Calculated properties

According to r²SCAN+rVV10, cubic tantalum(110) with a tetragonal lanthanum oxybromide (001) overlayer (remark: this method missed its lab check) has an out-of-plane static dielectric constant of the film of 11.1. According to r²SCAN+rVV10, tin(100)/B-type pentoxide-type niobium pentoxide (111) (remark: this method failed a lab check: a work of adhesion's change between two substrates) has a W<sub>sep</sub> of 0.51 J/m2, a work of adhesion (capped at twice the metal surface energy) of 0.51 J/m2 and a contact angle (CA) of 98 degrees. At the r²SCAN+rVV10 with HSE06 band edges level, Pnma LaInO3(110) on R-3m GeSb2Te4(0001) shows a valence band lineup (LaInO<sub>3</sub> measured from GeSb<sub>2</sub>Te<sub>4</sub>) of -1.55 eV. At the r²SCAN+rVV10 level, cobalt(0001)/zircon-type hafnium silicate (100) (remark: this method failed a lab check: a work of adhesion's change between two substrates) shows a W<sub>sep</sub> of 1.01 J/m2, a work of adhesion (capped at twice the metal surface energy) of 1.01 J/m2 and a contact angle (CA) of 127 degrees.